{"formula": "Sr2Ca2S3O", "sg": "Imm2", "xc": "LMBJ", "harmonic mean of the directional hole effective masses [mₑ]": 0.969}
{"formula": "Ca2 Pb4 S3 Se3", "sg": "Pmmm", "xc": "r2SCAN", "harmonic mean of the directional hole effective masses [mₑ]": 0.281, "median optical transition energy [eV]": 3.908}